Simulation summary

compound; space group; case; method; result
AsC2CuMn4; #187; in the Mn4AuC2As lattice; DFT (PBEsol); "near-Fermi-level density of states (DOS, window half-width ≈ 0.2 eV) 0.540 states/eV per atom; electron spin polarization in an energy window around EF -42.05 %; polycrystalline shear modulus in the Voigt-Reuss-Hill approximation 68.26 GPa; E_VRH 176.5 GPa; elastic modulus C11 252.0 GPa; elastic modulus C12 85.78 GPa"
Co7Ni3; C2/m; -; N12; ΔEf 0.01 eV per atom